dried a-SiO2 slab with a free OH coverage of 1.4 nm⁻² and strained Si exposed at the surface, C atom (in C3H7O; bonded to 3 H and C; one of 2 alike) of reacted iPrOH (split into C3H7O (on Si) and H (on O)), adsorbed at a surface density of 0.69 × 10¹⁴ per cm² by PBEsol ΔSCF on r2SCAN+rVV10 geometries (remark: not checked against measurements; one small patch, and a learned potential made the glass; the surface is metastable, as it has a lower form; other products may be lower) => core-level C 1s binding-energy shift (relative to C bonded to 3 H and C in gaseous iPrOH) -0.38 eV
adsorbate-free Ru(0001), C atom (bonded to 3 F and C; C-F 1.35 Å, C-C 1.52 Å) of intact adsorbed hexafluoroacetylacetone (enol), adsorbed at a surface density of 0.99 × 10¹⁴ per cm² by PBEsol ΔSCF on r2SCAN+rVV10 geometries (remark: not checked against measurements) => core-level C 1s binding-energy shift (relative to C bonded to 3 F and C in gaseous Hhfac, 1.32, 1.34, 1.35 and 1.54 Å from its heavy neighbours, after adding the adsorbate-free surface's work function) -2.48 eV
(0001) face of beta-Si3N4 bearing 6.0 NH2 and 6.0 NH species per square nanometre, C atom (in C2H7NSi; bonded to 3 H and N; one of 2 alike) of the adsorbed product of the step N-H* + N-SiH(NMe2)2* → (N)2SiH(NMe2)* + HNMe2 (earlier: SiH(NMe2)3 binds at N-H and loses NMe2 as HNMe2), adsorbed at a surface density of 0.67 × 10¹⁴ per cm² by PBEsol ΔSCF on r2SCAN+rVV10 geometries (remark: not checked against measurements; the product may have lower forms) => C 1s core-level shift (CLS) referenced to C with 3 H and one N as bonded neighbors in the free tris(dimethylamino)silane (3DMAS) molecule -1.19 eV
bare Cu(111), C atom (bonded to 3 H and N) of intact adsorbed MeNH2, coverage 1.14 per nm² by PBEsol ΔSCF on r2SCAN+rVV10 geometries (remark: not checked against measurements) => core-level C 1s binding-energy shift (relative to C bonded to 3 H and N in gaseous MeNH2, after adding the adsorbate-free surface's work function) -0.82 eV
4H-SiC (P63mc), carbon–silicon divacancy (V(C)–V(Si)), 4H polytype, charge -2, on the Si site with 4 C at 1.88 to 1.89 Å and the C site with 4 Si at 1.88 to 1.90 Å, atom: C with 3 Si at 1.77 to 1.79 Å, 2.1 Å from the defect by PBEsol ΔSCF on r2SCAN geometries (remark: such values missed their lab check) => C 1s XPS chemical shift vs. the equivalent site in the defect-free crystal -2.46 eV, C 1s binding energy minus its site-averaged value in the defect-free lattice -2.49 eV
adsorbate-free Mo(110), C atom (bonded to H and 2 C, and to Mo of the surface; one of 2 alike) of intact adsorbed Pt(MeCp)Me3, adsorbed at a surface density of 0.89 × 10¹⁴ per cm² by r2SCAN ΔSCF on r2SCAN+rVV10 geometries (remark: not checked against measurements; partly dissociated, with a bond stretched by over 18%) => core-level C 1s binding-energy shift (relative to C bonded to H, 2 C and Pt in gaseous Pt(MeCp)Me3, 1.42, 1.43 and 2.33 Å from its heavy neighbours, after adding the adsorbate-free surface's work function) -1.81 eV, initial-state part of the C 1s shift (relative to C bonded to H, 2 C and Pt in gaseous Pt(MeCp)Me3, 1.42, 1.43 and 2.33 Å from its heavy neighbours, after adding the adsorbate-free surface's work function) 0.46 eV, final-state (screening) part of the C 1s shift (relative to C bonded to H, 2 C and Pt in gaseous Pt(MeCp)Me3, 1.42, 1.43 and 2.33 Å from its heavy neighbours, after adding the adsorbate-free surface's work function) -2.27 eV
H/Si0.5Ge0.5(100)-(2×1) with two H per dimer, one on each atom, C atom (in C5H13AlO; bonded to H, O and 2 C) of reacted AlMe2(OiPr) (inserted into a surface Ge-Si bond), adsorbed at a surface density of 0.82 × 10¹⁴ per cm² by r2SCAN ΔSCF on r2SCAN+rVV10 geometries (remark: not checked against measurements; one random arrangement of the alloy; other products may be lower; less sure, as electrons probably drifted into a level that the hole pulls down) => C 1s CLS (zero at C attached to H, O and 2 C in gas-phase Me2AlOiPr) -0.07 eV, final-state (screening) part of the C 1s shift (relative to C bonded to H, O and 2 C in gaseous AlMe2(OiPr)) -1.63 eV
bare InP(110), C atom (bonded to 2 H, C and S) of intact adsorbed EtSH, coverage 0.68 per nm² by HSE06 ΔSCF on r2SCAN+rVV10 geometries (remark: not checked against measurements) => core-level C 1s binding-energy shift (relative to C bonded to 2 H, C and S in gaseous EtSH) -0.77 eV
4H-SiC/SiO2 heterostructure formed on the polar faces (model no. 3), C atom (bonded to 3 Si at 1.78 to 1.79 Å; 0.0 Å from the defect's centre; 0.8 Å into the 4H-SiC from the interface at the C face (000-1) of 4H-SiC) at a C dangling bond (backed by three Si) (charge -1; 0.8 Å into the 4H-SiC from the interface at the C face (000-1) of 4H-SiC) in a stack by r2SCAN ΔSCF on HSE06 geometries (remark: atoms' shifts narrowly missed their lab check; one small model of the interface) => C 1s XPS chemical shift from the mean binding energy in the defect-free 4H-SiC interior -2.28 eV
clean amorphous InGaZnO4, C atom (in C5H5; bonded to H and 2 C; one of 4 alike) of reacted MgCp2 (split into C5H5Mg (on O and Zn) and C5H5 (on In)), adsorbed at a surface density of 0.86 × 10¹⁴ per cm² by HSE06 ΔSCF on r2SCAN+rVV10 geometries (remark: not checked against measurements; one small patch, and a learned potential made the glass; other products may be lower) => C 1s BE shift from Cp2Mg vapor (reference atom: C bonded to H, 2 C and Mg) -0.57 eV
bare TiN(100), C atom (bonded to 2 C and O, and to Ti of the surface) of intact adsorbed hexafluoroacetylacetone (enol), coverage 0.86 per nm² by RPBE ΔSCF on r2SCAN+rVV10 geometries (remark: not checked against measurements; at best metastable, as a reacted form is lower) => core-level C 1s binding-energy shift (relative to C bonded to O and 2 C in gaseous Hhfac, 1.31, 1.36 and 1.52 Å from its heavy neighbours, after adding the adsorbate-free surface's work function) -5.51 eV
amorphous Al2O3 with 7.2 OH per nm², C atom (bonded to 3 H and Si; one of 3 alike) of intact adsorbed SiMe3(OH), coverage 0.90 per nm² by PBEsol ΔSCF on r2SCAN+rVV10 geometries (remark: not checked against measurements; one small patch, and a learned potential made the glass; the surface is metastable, as it has a lower form) => core-level C 1s binding-energy shift (relative to C bonded to 3 H and Si in gaseous SiMe3(OH)) 0.16 eV
RuAl(110) (clean surface), C atom (bonded to 3 H and Al, and to Ru of the surface) of intact adsorbed AlMe2(OiPr), adsorbed at a surface density of 1.00 × 10¹⁴ per cm² by r2SCAN ΔSCF on r2SCAN+rVV10 geometries (remark: not checked against measurements; at best metastable, as a reacted form is lower) => C 1s core-level shift (CLS) with respect to carbon bonded to 3 H and one Al in the free dimethylaluminium isopropoxide molecule, after adding the work function of the surface without the adsorbate -1.22 eV, initial-state part of the C 1s shift (relative to C bonded to 3 H and Al in gaseous AlMe2(OiPr), after adding the adsorbate-free surface's work function) 1.66 eV, final-state (screening) part of the C 1s shift (relative to C bonded to 3 H and Al in gaseous AlMe2(OiPr), after adding the adsorbate-free surface's work function) -2.88 eV
2×1-reconstructed Si(100) slab with both atoms of every dimer singly Cl-terminated, C atom (in C11H13Hf; bonded to 3 H and Hf) of reacted HfCp2Me2 (split into C11H13ClHf (with Cl from the slab, with no bond to the surface) and CH3 (on Si)), adsorbed at a surface density of 0.85 × 10¹⁴ per cm² by r2SCAN ΔSCF on r2SCAN+rVV10 geometries (remark: not checked against measurements; other products may be lower) => core-level C 1s binding-energy shift (relative to C bonded to 3 H and Hf in gaseous HfCp2Me2) -0.34 eV, initial-state part of the C 1s shift (relative to C bonded to 3 H and Hf in gaseous HfCp2Me2) 0.53 eV, final-state (screening) part of the C 1s shift (relative to C bonded to 3 H and Hf in gaseous HfCp2Me2) -0.87 eV
hydroxylated monoclinic HfO2(-111) surface (2.3 terminal OH/nm², 2.3 bridging OH/nm²), C atom (in C6H16HfN2; bonded to 3 H and C; C-C 1.52 Å) of the adsorbed product of the step O-H* + O-Hf(NEtMe)3* → (O)2Hf(NEtMe)2* + HNEtMe (earlier: Hf(NEtMe)4 binds at O-H and loses NEtMe as HNEtMe), adsorbed at a surface density of 0.76 × 10¹⁴ per cm² by PBEsol ΔSCF on r2SCAN+rVV10 geometries (remark: not checked against measurements; the product may have lower forms) => C 1s BE shift referenced to C attached to 3 H and one C in TEMAHf vapor -0.19 eV
clean (010) face of orthorhombic NiSi (Pnma, shortest axis b), C atom (in C2H5Zn; bonded to 3 H and C) of reacted ZnEt2 (split into C2H5Zn (on Ni and Si) and C2H5 (on Si)), adsorbed at a surface density of 0.44 × 10¹⁴ per cm² by r2SCAN ΔSCF on r2SCAN+rVV10 geometries (remark: not checked against measurements; the thin slab distorts; the surface is metastable, as it has a lower form; other products may be lower) => C 1s core-level shift vs. C bonded to 3 H and C in gaseous DEZ (adsorbate-free surface work function added) -1.45 eV, initial-state part of the C 1s shift (relative to C bonded to 3 H and C in gaseous ZnEt2, after adding the adsorbate-free surface's work function) 0.64 eV, final-state (screening) part of the C 1s shift (relative to C bonded to 3 H and C in gaseous ZnEt2, after adding the adsorbate-free surface's work function) -2.09 eV
adsorbate-free Ir(111), C atom (in C6H5CoO; bonded to O and Co, and to Ir of the surface) of the adsorbed product of the step CoCp(CO)2 → Co(C5H5)(CO)* + CO*, adsorbed at a surface density of 0.98 × 10¹⁴ per cm² by PBEsol ΔSCF on r2SCAN+rVV10 geometries (remark: not checked against measurements; the product may have lower forms) => C 1s binding energy shift vs. C bound to O and Co in gaseous CpCo(CO)2 (adsorbate-free surface's work function added) -1.48 eV
bare monoclinic ZrO2(-111), C atom (in C5H7O2; bonded to 3 H and C; one of 2 alike) of reacted acetylacetone (enol) (split into C5H7O2 (on Zr) and H (on O)), coverage 0.75 per nm² by HSE06 ΔSCF on r2SCAN+rVV10 geometries (remark: not checked against measurements; other products may be lower) => C 1s CLS (zero at C attached to 3 H and C in gas-phase acacH, with a heavy-atom bond length of 1.50 Å) -0.76 eV